First-principles data

## Si–N bond cleavage by H<sub>3</sub>PO<sub>4</sub> together with H<sub>3</sub>O⁺ in the silicon nitride cluster model Si(NHSiH<sub>3</sub>)<sub>2</sub>F-NHSiH<sub>3</sub> in aqueous solution, 3 further explicit waters, etchant at 1 mol/L, its parts already together, associative path
ωB97M-V/C-PCM//B3LYP-D4 results
remark: this method missed its lab check; ωB97M-V's Si-N barriers are far below those from measured etch rates
overall free-energy barrier ΔG‡ (25 °C, largest climb from the reactants or any earlier minimum): 38.5 kJ mol⁻¹
log10 of the reaction rate per bond in 1/s from the Eyring equation at 25 °C with the preassociated etchant complex at 1 M: 6.1

## aqueous Si-Ge scission with HF as the etching species (Si(GeH<sub>3</sub>)(OH)<sub>2</sub>-GeH<sub>3</sub> cluster for SiGe), no further explicit waters, etchant at 1 mol/L, direct path with no adduct
LC-ωPBE-D3(BJ)/SMD//B3LYP-D4 results
remark: this method missed its lab check; ωB97M-V's barriers for Ge and SiGe are far above those from measured etch rates
overall free-energy barrier ΔG‡ (25 °C, largest climb from the reactants or any earlier minimum): 159.5 kJ mol⁻¹
log10 of the Eyring rate constant per bond (s⁻¹) at 25 °C and 1 M etchant: -15.2

## NH<sub>3</sub>-facilitated splitting of the Si–N linkage of Si(NH<sub>2</sub>)(OH)<sub>2</sub>-NHSiH<sub>3</sub> (a molecular model of silicon nitride) by water in aqueous media, 3 further explicit waters, etchant at 1 mol/L, an alternative to the lowest path found, associative path
ωB97M-V/SMD//B3LYP-D4 results
remark: this method missed its lab check; ωB97M-V's Si-N barriers are far below those from measured etch rates
overall free-energy barrier ΔG‡ (25 °C, largest climb from the reactants or any earlier minimum): 52.9 kJ mol⁻¹

## aqueous-phase reaction in which H<sub>2</sub>SO<sub>5</sub> oxidizes the Si-H bond of a SiH(GeH<sub>3</sub>)<sub>2</sub>-H cluster used to model SiGe, 3 further explicit waters, etchant at 1 mol/L, its parts already together, one-step oxidation
r²SCAN-D4/SMD//B3LYP-D4 results
remark: this method missed its lab check; B3LYP-D4 and ωB97M-V disagree, so the saddle may be misplaced
overall free-energy barrier ΔG‡ (25 °C, largest climb from the reactants or any earlier minimum): 70.6 kJ mol⁻¹
log10 of the reaction rate per bond in 1/s from the Eyring equation at 25 °C with the preassociated etchant complex at 1 M: 0.4

## aqueous-phase H<sub>2</sub>O<sub>2</sub> oxidation of the Ge-H bond in the Ge(GeH<sub>3</sub>)(OH)<sub>2</sub>-H cluster model of Ge, 3 further explicit waters, etchant at 1 mol/L, multistep oxidation
LC-ωPBE-D3(BJ)/SMD//B3LYP-D4 results
remark: this method missed its lab check; ωB97M-V's barriers for Ge and SiGe are far above those from measured etch rates
overall free-energy barrier ΔG‡ (25 °C, largest climb from the reactants or any earlier minimum): 168.1 kJ mol⁻¹
log10 of the Eyring rate constant per bond (s⁻¹) at 25 °C and 1 M etchant: -16.7

## aqueous-phase attack of the HF<sub>2</sub>⁻ ion that cleaves the Si–N bond of SiF<sub>3</sub>-N(SiH<sub>3</sub>)<sub>2</sub> (a cluster representing silicon nitride), 1 further explicit water, etchant at 1 mol/L, associative path
PBE0-D3(BJ)/SMD//B3LYP-D4 results
remark: this method missed its lab check; with so few waters the barrier may be far off; ωB97M-V's Si-N barriers are far below those from measured etch rates
overall free-energy barrier ΔG‡ (25 °C, largest climb from the reactants or any earlier minimum): 50.6 kJ mol⁻¹
log10 of the Eyring rate constant per bond (s⁻¹) at 25 °C and 1 M etchant: 3.9

## aqueous-phase attack of the OH⁻ ion that cleaves the Si–N bond of Si(NH<sub>2</sub>)<sub>2</sub>(OH)-NHSiH<sub>3</sub> (a cluster representing silicon nitride), 2 further explicit waters, etchant at 1 mol/L, associative path
ωB97M-V/C-PCM//B3LYP-D4 results
remark: this method missed its lab check; ωB97M-V's Si-N barriers are far below those from measured etch rates
overall free-energy barrier ΔG‡ (25 °C, largest climb from the reactants or any earlier minimum): 56.8 kJ mol⁻¹
log10 of the Eyring rate constant per bond (s⁻¹) at 25 °C and 1 M etchant: 2.8

## aqueous Si-O scission with HF<sub>2</sub>⁻ as the etching species (SiF<sub>3</sub>-OSi(OH)<sub>3</sub> cluster for SiO<sub>2</sub>), 1 further explicit water, etchant at 1 mol/L, associative path
DLPNO-CCSD(T)/CBS//B3LYP-D4 plus ωB97M-V/SMD solvation results
remark: this method missed its lab check; with so few waters the barrier may be far off
overall free-energy barrier ΔG‡ (25 °C, largest climb from the reactants or any earlier minimum): 41.3 kJ mol⁻¹
log10 of the Eyring rate constant per bond (s⁻¹) at 25 °C and 1 M etchant: 5.5

## cleavage of the Si-N bond in SiH(OH)<sub>2</sub>-NHSiH<sub>3</sub> (Si3N4 cluster model) by aqueous HF in the presence of HCl, 3 further explicit waters, etchant at 1 mol/L, its parts already together, associative path
LC-ωPBE-D3(BJ)/SMD//B3LYP-D4 results
remark: this method missed its lab check; ωB97M-V's Si-N barriers are far below those from measured etch rates
overall free-energy barrier ΔG‡ (25 °C, largest climb from the reactants or any earlier minimum): 27.0 kJ mol⁻¹
log10 of the reaction rate per bond in 1/s from the Eyring equation at 25 °C with the preassociated etchant complex at 1 M: 8.1

## aqueous Si-Ge scission with OH⁻ as the etching species (Si(GeH<sub>3</sub>)(OH)<sub>2</sub>-GeH<sub>3</sub> cluster for SiGe), 1 further explicit water, etchant at 1 mol/L, associative path
r²SCAN-D4/SMD//B3LYP-D4 results
remark: this method missed its lab check; with so few waters the barrier may be far off; ωB97M-V's barriers for Ge and SiGe are far above those from measured etch rates
overall free-energy barrier ΔG‡ (25 °C, largest climb from the reactants or any earlier minimum): 54.9 kJ mol⁻¹
log10 of the Eyring rate constant per bond (s⁻¹) at 25 °C and 1 M etchant: 3.2

## aqueous hydrolysis of the Si-O bond joining Si(OH)<sub>3</sub> and OSi(CH<sub>3</sub>)<sub>3</sub> in a silylated-oxide or low-k-film cluster model, with water as the only reagent, 3 further explicit waters, in pure water, an alternative to the lowest path found, associative path
r²SCAN-D4/SMD//B3LYP-D4 results
remark: this method missed its lab check
overall free-energy barrier ΔG‡ (25 °C, largest climb from the reactants or any earlier minimum): 88.0 kJ mol⁻¹

## aqueous-phase hydrolysis of the Ge-O linkage by water in the Ge(OH)<sub>3</sub>-OGe(OH)<sub>3</sub> cluster representing GeO<sub>2</sub>, 6 further explicit waters, in pure water, an alternative to the lowest path found, associative path
r²SCAN-D4/SMD//B3LYP-D4 results
remark: this method missed its lab check
overall free-energy barrier ΔG‡ (25 °C, largest climb from the reactants or any earlier minimum): 30.1 kJ mol⁻¹

## aq. Br<sub>2</sub> oxidation of Al(OH)<sub>2</sub>(H<sub>2</sub>O)-NH<sub>2</sub> (Al-N bond, AlN cluster model), 3 further explicit waters, etchant at 1 mol/L, multistep oxidation
r²SCAN-D4/SMD//B3LYP-D4 results
remark: this method missed its lab check; the metal has fewer neighbors than in many solids, so may react far more easily than its film; the metal may hold too few waters; ωB97M-V's barriers on metals are below measured ones
overall free-energy barrier ΔG‡ (25 °C, largest climb from the reactants or any earlier minimum): 93.7 kJ mol⁻¹
log10 of the Eyring rate constant per bond (s⁻¹) at 25 °C and 1 M etchant: -3.6

## aqueous H<sub>2</sub>O<sub>2</sub>/HF oxidation of the edge SiH<sub>2</sub>-Si bond on an H-terminated Si10 cage representing Si(100), 3 further explicit waters, etchant at 1 mol/L, its parts already together, one-step oxidation
ωB97M-V/SMD//B3LYP-D4 results
remark: this method missed its lab check
overall free-energy barrier ΔG‡ (25 °C, largest climb from the reactants or any earlier minimum): 123.5 kJ mol⁻¹
log10 of the reaction rate per bond in 1/s from the Eyring equation at 25 °C with the preassociated etchant complex at 1 M: -8.8

## the aqueous cleavage of the Si-N bond of SiF3-N(SiH3)2 (a cluster model of silicon nitride) by H3PO4, 2 further explicit waters, etchant at 1 mol/L, an alternative to the lowest path found, associative path
ωB97M-V/C-PCM//B3LYP-D4 results
remark: this method missed its lab check; ωB97M-V's Si-N barriers are far below those from measured etch rates
overall free-energy barrier ΔG‡ (25 °C, largest climb from the reactants or any earlier minimum): 46.3 kJ mol⁻¹

## Si–H bond cleavage by water, assisted by aqueous NH<sub>3</sub>, in Si(SiH<sub>3</sub>)(OH)<sub>2</sub>-H (a cluster model of Si), 3 further explicit waters, etchant at 1 mol/L, associative path
PBE0-D3(BJ)/SMD//B3LYP-D4 results
remark: this method missed its lab check
overall free-energy barrier ΔG‡ (25 °C, largest climb from the reactants or any earlier minimum): 57.5 kJ mol⁻¹
log10 of the Eyring rate constant per bond (s⁻¹) at 25 °C and 1 M etchant: 2.7

## GeF<sub>3</sub>-OSiH<sub>3</sub> + H<sub>3</sub>O⁺ acid hydrolysis reaction (aqueous, Ge-O cleavage, SiGe oxide cluster model), 3 further explicit waters, etchant at 1 mol/L, an alternative to the lowest path found, associative path
r²SCAN-D4/SMD//B3LYP-D4 results
remark: this method missed its lab check; rough, as a constrained structure stands in for a saddle; the vibrations don't confirm a saddle
overall free-energy barrier ΔG‡ (25 °C, largest climb from the reactants or any earlier minimum): 50.0 kJ mol⁻¹

## aqueous Ti-O scission with OH⁻ as the etching species (Ti(OH)<sub>2</sub>F-OTi(OH)<sub>3</sub> cluster for TiO<sub>2</sub>), 3 further explicit waters, etchant at 1 mol/L, hydrolysis
ωB97M-V/C-PCM//B3LYP-D4 results
remark: this method missed its lab check; the metal has fewer neighbors than in many solids, so may react far more easily than its film; the metal may hold too few waters; ωB97M-V's barriers on metals are below measured ones; forms with a further bridge, which can be much lower, were left out
overall free-energy barrier ΔG‡ (25 °C, largest climb from the reactants or any earlier minimum): 30.3 kJ mol⁻¹
log10 of the Eyring rate constant per bond (s⁻¹) at 25 °C and 1 M etchant: 7.5

## aqueous-phase attack of the HF<sub>2</sub>⁻ ion that cleaves the Si–N bond of SiF<sub>3</sub>-NHSiH<sub>3</sub> (a cluster representing silicon nitride), 6 further explicit waters, etchant at 1 mol/L, associative path
PBE0-D3(BJ)/SMD//B3LYP-D4 results
remark: this method missed its lab check; rough, as its top isn't a saddle; ωB97M-V's Si-N barriers are far below those from measured etch rates
overall free-energy barrier ΔG‡ (25 °C, largest climb from the reactants or any earlier minimum): 32.7 kJ mol⁻¹
log10 of the Eyring rate constant per bond (s⁻¹) at 25 °C and 1 M etchant: 7.1

## B(OH)<sub>2</sub>-OSi(OH)<sub>3</sub> + HF + H<sub>3</sub>O⁺ reaction in water (B-O cleavage, borosilicate glass cluster model), 3 further explicit waters, etchant at 1 mol/L, its parts already together, a second alternative to the lowest path found, associative path
DLPNO-CCSD(T)/CBS//B3LYP-D4 plus ωB97M-V/SMD solvation results
remark: this method missed its lab check
overall free-energy barrier ΔG‡ (25 °C, largest climb from the reactants or any earlier minimum): 54.0 kJ mol⁻¹

## aqueous hydrolysis of the silicon model compound SiH(SiH<sub>3</sub>)<sub>2</sub>-SiH<sub>3</sub> at the Si-Si bond, 1 further explicit water, in pure water, direct path with no adduct
LC-ωPBE-D3(BJ)/SMD//B3LYP-D4 results
remark: this method missed its lab check; a structure keeps a stray imaginary mode
overall free-energy barrier ΔG‡ (25 °C, largest climb from the reactants or any earlier minimum): 176.8 kJ mol⁻¹
per-bond log10 TST rate (rate in s⁻¹) in water alone at T = 25 °C: -18.2

## Si(OH)<sub>2</sub>F-CH<sub>2</sub>SiH<sub>3</sub> Si-C bond oxidation by peracetic acid (PAA) in water, cluster model of SiC or SiCO, 3 further explicit waters, etchant at 1 mol/L, multistep oxidation
PBE0-D3(BJ)/SMD//B3LYP-D4 results
remark: this method missed its lab check
overall free-energy barrier ΔG‡ (25 °C, largest climb from the reactants or any earlier minimum): 130.0 kJ mol⁻¹
log10 of the Eyring rate constant per bond (s⁻¹) at 25 °C and 1 M etchant: -10.0

## Ti-O bond breaking by acid hydrolysis (H<sub>3</sub>O⁺, aqueous) in the Ti(OH)<sub>3</sub>-OTi(OH)<sub>3</sub> cluster model of TiO<sub>2</sub>, 2 further explicit waters, etchant at 1 mol/L, hydrolysis
r²SCAN-D4/SMD//B3LYP-D4 results
remark: this method missed its lab check; the metal has fewer neighbors than in many solids, so may react far more easily than its film; the metal may hold too few waters; ωB97M-V's barriers on metals are below measured ones; forms with a further bridge, which can be much lower, were left out
overall free-energy barrier ΔG‡ (25 °C, largest climb from the reactants or any earlier minimum): 35.4 kJ mol⁻¹
log10 of the Eyring rate constant per bond (s⁻¹) at 25 °C and 1 M etchant: 6.6

## Si–H oxidation in Si(SiH<sub>3</sub>)<sub>3</sub>–H (Si model cluster) by HO<sub>2</sub>⁻(aq), 2 further explicit waters, etchant at 1 mol/L, multistep oxidation
ωB97M-V/SMD//B3LYP-D4 results
remark: this method missed its lab check; probably too high, as this functional overestimates saddles with a long O-O bond
overall free-energy barrier ΔG‡ (25 °C, largest climb from the reactants or any earlier minimum): 98.5 kJ mol⁻¹
log10 of the Eyring rate constant per bond (s⁻¹) at 25 °C and 1 M etchant: -4.5
per-bond log_10(k<sub>TST</sub>/L mol⁻¹ s⁻¹) at 25 °C in the dilute limit: -4.5